First-principles data

We ran r²SCAN on the (100) surface of W2Tc2H3 [Pbam] and found that its surface energy is 2.35 J m-2.
We ran r2SCAN+U+rVV10 on triclinic CoCO3F [No. 2] and found that its total magnetic moment per atom is 0.03 Bohr magnetons per atom.
When Cr2GeTe3 [P21/m] is calculated with r2SCAN+rVV10 (remark: the magnetic order is undecided), the total magnetic moment per atom is 1.05 Bohr magnetons per atom.
When NaNi4O8 [C2/m] is calculated with r²SCAN, the lowest Drude plasma frequency in any crystal direction is 0.94 eV, the max. eigenvalue of the ωp tensor is 1.68 eV, the a-axis plasma frequency is 1.42 eV, the plasma frequency along the b axis is 1.68 eV, the Drude plasma frequency for E ∥ c is 0.98 eV and the vF (rms) is 1.38 10⁵ m/s.
We ran r²SCAN on monoclinic Au2TaF3 [No. 11] and found that its total magnetic moment per atom is 0.00 Bohr magnetons per atom.
We ran r²SCAN on tetragonal zinc thiogallate (ZnGa2S4) [No. 111] and found that its static dielectric constant ε0 is 8.9.
When cubic Ta2V6Fe4Ru12ZnGe7 [No. 216] is calculated with r²SCAN, the volume is 13.4 Å^3/atom.
We ran rev-vdW-DF2 on cubic Lu2Pd3S6 [No. 229] and found that its E_f is -1.09 eV/atom.
When monoclinic Bi2CuAlS5 [No. 11] is calculated with r2SCAN+rVV10, the volume is 22.9 Å^3/atom.
When Ir3Pt2P2 [P63/mmc] is calculated with r2SCAN+rVV10, the E_f is -0.16 eV/atom.
When monoclinic La5Ni2As [No. 12] (non-spin-polarized) is calculated with r²SCAN, the E_f is -0.59 eV/atom.
We ran r2SCAN+U+rVV10 on monoclinic CoMoF7 [No. 11] and found that its volume is 14.6 Å^3/atom.